Simulation summary

| Formula | Space group | Method | Bulk modulus [GPa] |
|---|---|---|---|
| Ni8Co4Fe | C2/m | SevenNet-l3i5 (machine-learned potential) | 219 |